First-principles data

molybdenum diarsenide in No. 12, (0 0 1)-oriented surface, outermost layer As, subsurface Mo by r²SCAN => outward displacement of the outermost As atoms relative to the slab centre -0.38 Å
K3Mo2Br9 in No. 176, (10-10)-oriented surface, outermost layer half a plane of KBr, subsurface Br by r²SCAN+U+rVV10 => outward displacement of the outermost Br atoms relative to the slab centre -0.02 Å, outward displacement of the outermost K atoms relative to the slab centre -0.48 Å
Mg3ZnO4 in No. 166, (01-12)-oriented surface, outermost layer half a plane of O, subsurface half a plane of Mg, half a plane of O and MgZn by r²SCAN => outward displacement of the outermost O atoms relative to the slab centre -0.32 Å
Pr3NbO7 in Cmcm, (001) surface, ending in half a plane of PrNb over 2 O by r²SCAN => outward displacement of the outermost Pr atoms relative to the slab centre -0.26 Å, outward displacement of the outermost Nb atoms relative to the slab centre -0.15 Å
inverse spinel nickel thioindate in No. 74, (1 1 0)-oriented surface, outermost layer half a plane of In, subsurface S by r²SCAN => outward displacement of the outermost In atoms relative to the slab centre 0.26 Å
fergusonite yttrium orthotantalate in No. 15, (1 1 0)-oriented surface, outermost layer YO, subsurface O by r²SCAN => outward displacement of the outermost O atoms relative to the slab centre 0.16 Å, outward displacement of the outermost Y atoms relative to the slab centre -0.30 Å
Cs3AlP2 in P21/c, (001) surface, ending in Cs over Cs, P, Cs, P, Cs, Cs and Al by r²SCAN+rVV10 => outward displacement of the outermost Cs atoms relative to the slab centre 0.00 Å
SrTi2O5 in No. 63, (0 0 1)-oriented surface, outermost layer half a plane of SrO, subsurface O by r²SCAN => outward displacement of the outermost Sr atoms relative to the slab centre 0.01 Å, outward displacement of the outermost O atoms relative to the slab centre -0.15 Å
Al2Ti7O15 in No. 12, (0 1 0)-oriented surface, outermost layer Al2Ti7O15, subsurface Al2Ti7O15 by r²SCAN => outward displacement of the outermost Al atoms relative to the slab centre -0.42 Å, outward displacement of the outermost Ti atoms relative to the slab centre -0.33 Å
PtAg3 in Pm-3m, (110) surface, ending in half a plane of PtAg over 2 Ag by r²SCAN => outward displacement of the outermost Pt atoms relative to the slab centre -0.27 Å, outward displacement of the outermost Ag atoms relative to the slab centre -0.12 Å
Y2NiRu in P4/mmm, (100) surface, ending in half a plane of NiRu over 2 Y by r²SCAN => outward displacement of the outermost Ni atoms relative to the slab centre -0.44 Å, outward displacement of the outermost Ru atoms relative to the slab centre -0.42 Å
Ca5Pd2 in No. 15, (0 0 1)-oriented surface, outermost layer CaPd, subsurface Ca by r²SCAN => outward displacement of the outermost Ca atoms relative to the slab centre -0.03 Å, outward displacement of the outermost Pd atoms relative to the slab centre -0.27 Å
Pd4Ge in No. 65, (1 1 0)-oriented surface, outermost layer Pd, subsurface Pd and Ge by r²SCAN => outward displacement of the outermost Pd atoms relative to the slab centre -0.14 Å
tungsten hemicarbide in No. 60, (0 0 1)-oriented surface, outermost layer half a plane of C, subsurface W by r²SCAN => outward displacement of the outermost C atoms relative to the slab centre -0.13 Å
TaPt2 in Cmcm, (100) surface, ending in Pt over Ta by r²SCAN => outward displacement of the outermost Pt atoms relative to the slab centre -0.05 Å
Sc3N2 in P-3m1, (10-11) surface, ending in Sc over N by r²SCAN => outward displacement of the outermost Sc atoms relative to the slab centre -0.06 Å
Ba2(NO3)(OH)3 in P-62m, (20-21) surface, ending in half a plane of OH over O by r²SCAN => outward displacement of the outermost H atoms relative to the slab centre 0.64 Å, outward displacement of the outermost O atoms relative to the slab centre -0.03 Å
Nb2Se in No. 12, (1 0 0)-oriented surface, outermost layer Se, subsurface 2 Nb by r²SCAN => outward displacement of the outermost Se atoms relative to the slab centre 0.03 Å
Sr2Rh3Ir in R-3m, (10-11) surface, ending in half a plane of Rh over Sr by r²SCAN => outward displacement of the outermost Rh atoms relative to the slab centre -0.34 Å
sodium antimony hexafluoride in No. 225, (1 0 0)-oriented surface, outermost layer F, subsurface NaSbF4 by r²SCAN => outward displacement of the outermost F atoms relative to the slab centre 0.04 Å
C14H14Cl2N4Zn in No. 4, (1 0 0)-oriented surface, outermost layer H (out of CH2), subsurface H (out of NH), H, half a plane of C, C, N (out of NH), Cl, CH (out of CH2) and CH3 by r²SCAN+rVV10 => outward displacement of the outermost H atoms relative to the slab centre 0.07 Å
SbAsO4 in No. 11, (0 0 1)-oriented surface, outermost layer Sb, subsurface 2 O by r²SCAN+rVV10 => outward displacement of the outermost Sb atoms relative to the slab centre -0.08 Å
Ta3Si in No. 86, (0 0 1)-oriented surface, outermost layer Ta (out of TaSi), subsurface Si (out of TaSi) and Ta by r²SCAN => outward displacement of the outermost Ta atoms relative to the slab centre -0.33 Å
YbPb in No. 123, (0 0 1)-oriented surface, outermost layer half a plane of Yb, subsurface Pb by r²SCAN => outward displacement of the outermost Yb atoms relative to the slab centre -0.49 Å
Zr5Ge3 in No. 193, (0001)-oriented surface, outermost layer half a plane of Zr, subsurface Zr3Ge3 by r²SCAN => outward displacement of the outermost Zr atoms relative to the slab centre -0.07 Å
MgPd3Al2 in P4/mmm, (100) surface, ending in half a plane of Pd over MgAl2 by r²SCAN => outward displacement of the outermost Pd atoms relative to the slab centre -0.12 Å
MoNiP in No. 189, (10-10)-oriented surface, outermost layer Mo, subsurface P by r²SCAN => outward displacement of the outermost Mo atoms relative to the slab centre -0.20 Å
Zr5NbC5 in C2/m, (001) surface, ending in half a plane of Zr over ZrC by r²SCAN => outward displacement of the outermost Zr atoms relative to the slab centre -0.19 Å
CoPtF6 in No. 148, (0001)-oriented surface, outermost layer half a plane of Co, subsurface 3 F by r²SCAN+U => outward displacement of the outermost Co atoms relative to the slab centre -1.96 Å
CuBS2 in No. 4, (1 0 -1)-oriented surface, outermost layer B, subsurface S by r²SCAN => outward displacement of the outermost B atoms relative to the slab centre -0.35 Å
Ti4GeSi3 in P21/m, (100) surface, ending in Ti2Si2 over GeSi by r²SCAN => outward displacement of the outermost Si atoms relative to the slab centre 0.00 Å, outward displacement of the outermost Ti atoms relative to the slab centre -0.17 Å
Cs3AlGe2O7 in No. 15, (0 1 0)-oriented surface, outermost layer 2 Cs, subsurface O by r²SCAN => outward displacement of the outermost Cs atoms relative to the slab centre -0.15 Å